Simulation summary

PET-OMat-S (machine-learned potential) predicts that tetragonal germanium(IV) oxide (+1.5% biaxial strain in the (001) plane) has a strain energy of 3.869 meV atom⁻¹ and a half-trace of the in-plane stress tensor (compression negative) of 4.017 GPa.

MACE-MPA-0 (machine-learned potential) gives ruthenia (P4_2/mnm) (+1.2% biaxial strain in the (001) plane) a strain energy of 2.164 meV atom⁻¹ and a half-trace of the in-plane stress tensor (compression negative) of 2.628 GPa.

DFT (PBE) predicts that Ba2LaNbO6 (C2/m) (+1.5% uniaxial strain along [001]) has a strain energy of 1.650 meV atom⁻¹ and a stress along the uniaxial loading direction (positive for tension) of 2.227 GPa.

rigid-ion Morse (force field) predicts that the barium tin titanium oxide Ba2SnTiO6 (Fm-3m) (+1% uniaxial strain along [001]) has a strain energy of 0.654 meV atom⁻¹ and a stress along the uniaxial loading direction (positive for tension) of 1.548 GPa.